DFT results

With HSE06 ΔSCF on r²SCAN geometries, we obtain for Ga on Al's site next to a vacancy of O in alpha-Al2O3 (R-3c) (charge 0, atom: Al with 5 O at 1.85 to 1.96 Å, 1.9 Å from the defect) (remark: such values missed their lab check, which had only other elements) a ΔEB(Al 2p) relative to the perfect crystal of -0.11 eV.